formula	space group	case	theory	remark	overall ΔE per removed atom [eV]
α-AlF3(01-12) at its sixfold site	-	reaction Al* + 3 F* + 3 HCl(g) → Al vacancy + AlCl3(g) + 3 HF(g) at a top Al atom (originally bonded to 6 F), 1.92 nm² cell	RPBE//r2SCAN+rVV10	r2SCAN+rVV10 missed its lab check on which materials etch	3.94
bulk PbF2	Fm-3m	etch reaction PbF2(s) + 2 HBr(g) → PbBr2(g) + 2 HF(g)	rev-vdW-DF2//r2SCAN+rVV10	only r2SCAN+rVV10 has a lab check's verdict	1.14
fluorinated monoclinic ZrO2(-111), with 18.0 F per nm²	-	reaction Zr* + 4 F* + 4 HI(g) → Zr vacancy + ZrI4(g) + 4 HF(g) at a top Zr atom (originally bonded to 6 F; already out on the surface, 6.4 Å from its lattice site), in a rebuilt form of the surface, 1.33 nm² cell	HSE06-D3(BJ)//r2SCAN+rVV10	r2SCAN+rVV10 missed its lab check on which materials etch; the surface has many rebuilt forms, and lower ones may exist; the surface is metastable, as it has a lower form	3.20
GaF3(01-12) + 1 GaF3 unit	-	reaction Ga* + 3 F* + 2 Zn(C2H5)2(g) → GaF(C2H5)2(g) + 2 ZnF(C2H5)(g) at the added Ga atom (originally bonded to 6 F), 2.01 nm² slab cell	rev-vdW-DF2//r2SCAN+rVV10	r2SCAN+rVV10 missed its lab check on which materials etch	1.21
β-ZrF4(100) with one additional formula unit of ZrF4	-	reaction Zr* + 4 F* + 3 H2(g) → ZrH3F(g) + 3 HF(g) at the added Zr atom (originally bonded to 6 F), 1.54 nm² slab cell	HSE06-D3(BJ)//r2SCAN+rVV10	r2SCAN+rVV10 missed its lab check on which materials etch	8.18
bare α-Al2O3(0001)	-	reaction Al* + 3 CH3SH(g) → Al vacancy holding 3 H + Al(SCH3)3(g) at a top Al atom (originally bonded to 3 O), 1.37 nm² cell	r2SCAN+rVV10	this method missed its lab check on which materials etch	0.25
SnF4 (001)	-	reaction Sn* + 4 F* + CO(g) → Sn vacancy + SnF4(CO)(g) at a top Sn atom (originally bonded to 6 F), 1.65 nm² slab cell	HSE06-D3(BJ)//r2SCAN+rVV10	not checked against measurements	3.76
β-ZrF4(100) with one additional formula unit of ZrF4	-	reaction Zr* + 4 F* + H2(g) → ZrHF3(g) + HF(g) at the added Zr atom (originally bonded to 6 F), 1.54 nm² slab cell	ωB97M-V//r2SCAN+rVV10	r2SCAN+rVV10 missed its lab check on which materials etch	4.16